Computed values

Task: estimate the r²SCAN result for the (11-20) facet of Ti<sub>4</sub>GaC<sub>2</sub>S [P-6m2] (6.2 Å slab).
Answer: E<sub>surf</sub> 2.36 J/m2

Task: estimate the HLE16 result for Cs<sub>2</sub>NiBr<sub>5</sub> [I4mm] (remark: doubtful).
Answer: m<sub>h</sub>* (harmonic average over directions) 2.365 m₀

Q: What does GGA-PBEsol give for the (101) facet of LaNi<sub>4</sub>Si<sub>2</sub> [I4/mcm] (5.1 Å slab)?
A: The near-Fermi-level density of states (DOS, window half-width ≈ 0.2 eV) is 0.769 states/eV per atom.

Task: estimate the MS-B86bl result for a neutral Al-on-Ti antisite defect in Ti<sub>6</sub>Ir<sub>7</sub>Al<sub>16</sub> [Fm-3m] (29 atoms per supercell).
Answer: near-Fermi-level density of states (DOS, window half-width ≈ 0.4 eV) 0.475 states/eV per atom

Task: estimate the PET-OMAD-S (machine-learned potential) result for a neutral Pd-on-Cu antisite defect (next to 2 Cu and 10 Pd) in Pd<sub>13</sub>Cu<sub>3</sub> [Amm2] (supercell of 32 atoms, under palladium-rich conditions).
Answer: energy of formation 0.05 eV

Q: What does HSE give for BaLa<sub>3</sub> [R-3m] (remark: doubtful: it includes the strain energy of another functional's geometry)?
A: The formation enthalpy is 0.11 eV/atom.

Task: estimate the r²SCAN-L result for the (100) facet of Ni<sub>5</sub>Al<sub>3</sub> [Pbam] (7.4 Å slab).
Answer: vacuum work function 4.40 eV

Task: estimate the LAK result for Zr3N2 [R-3c].
Answer: near-Fermi-level density of states (DOS, window half-width ≈ 0.4 eV) 0.464 states/eV per atom